Calculated properties

Within RPBE//r2SCAN+rVV10, the reaction Y-O-H* + SiH3(NiPr2) → Y-O-SiH3* + HNiPr2 (next cycle's ligand exchange; following O-H* + YCp3 → O-Y(C5H5)2* + CpH and then O-Y(C5H5)2* + H2O → O-Y(C5H5)(OH)* + CpH and then O-Y(C5H5)(OH)* + H2O → O-Y(OH)2* + CpH; the grafted Y is bonded to three O and one OH of the surface) on (101)-oriented alpha-cristobalite SiO2 with a silanol number of 4.9 OH/nm2 (all single silanols) (1.63 nm² cell) (remark: not checked against measurements; a surface group had already gained or lost an atom, unlike in the equation; the reference surface relaxed to a lower form; the starting fragment isn't quite the equation's) is found to have an adsorption energy before reaction (negative if bound) of 0.81 eV, a reaction energy (from the separated reactants to the separated products) of -1.00 eV, a reaction energy (from the separated reactants to the adsorbed products, before desorption) of 0.00 eV and a desorption energy of the gaseous product of -1.00 eV.